- clean (110) face of GaSb, reaction SiH4(g) → SiH3* + H* (dissociative adsorption; SiH3 goes to the Ga atom and H to the Sb atom) at two bonded surface atoms (bare Ga and bare Sb), slab model with a 1.58 nm² lateral cell: r2SCAN+rVV10 d(Si-Ga) of the new bond, product 2.41 Å, d(H-Sb) of the new bond, product 1.78 Å